## monoclinic Mn₂Bi₃SbSeS₇ [Cm]
PBEsol+U, on the structure from r2SCAN+rVV10, of the electrons alone, at long wavelengths results
refractive index: 3.502
birefringence: 0.410

## CsSc3O5 [Pmmm]
GGA-PBEsol results
net magnetic moment: 0.00 μB per atom

## tetragonal YNa₅Sb₄Te₁₀ [I4₁/a]
r²SCAN results
formation energy: -0.74 eV per atom

## rhombohedral TlCdTi₃B₄ [R3m]
r²SCAN results
density: 7.46 g/cm³
cohesive energy: 5.38 eV/atom
states at Fermi level: 0.308 per eV per atom

## tetragonal Ga₂ZnBeLi₂As₄ [P-4m2], (101) face
r2SCAN+rVV10 results
remark: may be polar
surface energy: 0.92 J/m²

## hexagonal SnAgYb [P-6m2], (11-26) face
r²SCAN results
work function: 3.65 eV

## tetragonal Ni₄Co [I4/m], elements: metals
r²SCAN results
energy of the cheapest swap of two unlike atoms: -0.09 eV

## RbY3Hf2O9 [P21/m]
r2SCAN+rVV10 results
density: 6.74 g/cm³
energy above competing phases: 41 meV/atom
cohesive energy: 7.18 eV/atom

## ThSb3N [P21/m]
r2SCAN+rVV10 results
formation energy: -0.83 eV per atom

## monoclinic SrBaSi₃O₈ [P2₁/c]
r²SCAN results
formation energy: -3.16 eV per atom

## monoclinic Al₂InScO₆ [P2₁/m], (100) face
the study of adsorption in HSE06+D4 (starting from r2SCAN's structures) results
adsorption energy of F by HSE06+D4: 2.71 eV

## monoclinic Bi₂Sr₅Te₂ [P2₁], neutral tellurium vacancy, Te-rich
r2SCAN+rVV10 results
formation energy: 4.52 eV